First-principles data

At the PBEsol ΔSCF on r2SCAN+rVV10 geometries level, a surface Hf atom (bonded to 6 O, and to N of the adsorbate; 1.1 Å below the adsorbate-free surface's top heavy atom) beside intact adsorbed aniline on hydroxylated monoclinic HfO2(001), with 7.6 bridging OH per nm² (coverage 0.95 per nm²) (remark: its lab check passed, but had no case like this; less sure for a transition metal in a compound) shows a Hf 4f7/2 binding energy shift relative to the substrate peak of -0.12 eV.